Ni3IrZn4 in P4/mmm
functional: DFT-r2SCAN
modulus of rigidity: 61 GPa
modulus of elasticity in tension: 166 GPa

Ta8MoGa2Sn in C2/c
functional: DFT-r2SCAN
modulus of rigidity: 64 GPa
modulus of elasticity in tension: 173 GPa

Th2SiH2S in P-6m2
functional: DFT-r2SCAN
modulus of rigidity: 58 GPa
modulus of elasticity in tension: 147 GPa

Y2AsSe in P4/mmm
functional: r2SCAN+rVV10
modulus of rigidity: 56 GPa
modulus of elasticity in tension: 139 GPa

TiOs2Be in Fm-3m
functional: DFT-PBEsol
modulus of rigidity: 82 GPa
modulus of elasticity in tension: 221 GPa

Hg2CoMoO6 in P-1
functional: r2SCAN+U
modulus of rigidity: 12 GPa
modulus of elasticity in tension: 31 GPa

Ti4Os3 in I4/mmm
functional: DFT-r2SCAN
modulus of rigidity: 125 GPa
modulus of elasticity in tension: 317 GPa

ZrTi3C4 in R-3m
functional: DFT-r2SCAN
modulus of rigidity: 181 GPa
modulus of elasticity in tension: 438 GPa

Mg2AlSbN4 in I-4
functional: DFT-r2SCAN
modulus of rigidity: 78 GPa
modulus of elasticity in tension: 198 GPa

Au4Ga3RhO8 in P6_3/mmc
functional: DFT-r2SCAN
modulus of rigidity: 59 GPa
modulus of elasticity in tension: 159 GPa

B2 HfCo
functional: DFT-PBEsol
modulus of rigidity: 46 GPa
modulus of elasticity in tension: 124 GPa

Ta2Ru4CuGe in P4/mmm
functional: DFT-r2SCAN
modulus of rigidity: 112 GPa
modulus of elasticity in tension: 294 GPa

Cs4OCl2 in Cmmm
functional: r2SCAN+rVV10
modulus of rigidity: 5 GPa
modulus of elasticity in tension: 14 GPa

MgTiB4 in P6/mmm
functional: DFT-r2SCAN
modulus of rigidity: 169 GPa
modulus of elasticity in tension: 394 GPa

InGa10N11 in Imm2
functional: DFT-r2SCAN
modulus of rigidity: 105 GPa
modulus of elasticity in tension: 266 GPa

Na2SrN6 in Immm
functional: DFT-r2SCAN
modulus of rigidity: 18 GPa
modulus of elasticity in tension: 47 GPa

Hf2MoC3 in P6_3/mmc
functional: DFT-r2SCAN
modulus of rigidity: 206 GPa
modulus of elasticity in tension: 498 GPa

MgCo2O4 in Imma
functional: DFT-r2SCAN
modulus of rigidity: 81 GPa
modulus of elasticity in tension: 214 GPa

Al2Si2O7 in C2/c
functional: DFT-r2SCAN
modulus of rigidity: 88 GPa
modulus of elasticity in tension: 220 GPa

K2LiVO4 in P2_12_12_1
functional: DFT-PBEsol
modulus of rigidity: 11 GPa
modulus of elasticity in tension: 31 GPa

CsZr4O4(AsO4)3 in P-42m
functional: DFT-r2SCAN
modulus of rigidity: 17 GPa
modulus of elasticity in tension: 44 GPa

Ba2InUS6 in P21/c
functional: DFT-r2SCAN
modulus of rigidity: 25 GPa
modulus of elasticity in tension: 67 GPa

Rb4CuCdSnSb in Pmma
functional: DFT-r2SCAN
modulus of rigidity: 6 GPa
modulus of elasticity in tension: 16 GPa

TiTaV2O5N in P1
functional: r2SCAN+U
modulus of rigidity: 87 GPa
modulus of elasticity in tension: 226 GPa

BiFeO3 in Cc
functional: r2SCAN+U
modulus of rigidity: 43 GPa
modulus of elasticity in tension: 109 GPa

Mg2IrAg in Fm-3m
functional: DFT-r2SCAN
modulus of rigidity: 32 GPa
modulus of elasticity in tension: 88 GPa

WMoSe4 in P-6m2
functional: r2SCAN+rVV10
modulus of rigidity: 36 GPa
modulus of elasticity in tension: 88 GPa

GeS2 in I-42d
functional: DFT-r2SCAN
modulus of rigidity: 16 GPa
modulus of elasticity in tension: 40 GPa
expt.: GeS2 (amorphous): shear modulus = 8.9 GPa, Young's modulus = 20 GPa

CeCmO4 in P4/nmm
functional: DFT-r2SCAN
modulus of rigidity: 53 GPa
modulus of elasticity in tension: 145 GPa

AlBO3 in P2_1/c
functional: DFT-r2SCAN
modulus of rigidity: 173 GPa
modulus of elasticity in tension: 421 GPa

Ga8Te7Se5 in Pm
functional: r2SCAN+rVV10
modulus of rigidity: 17 GPa
modulus of elasticity in tension: 41 GPa

La4OsCI2 in P-3m1
functional: DFT-r2SCAN
modulus of rigidity: 25 GPa
modulus of elasticity in tension: 64 GPa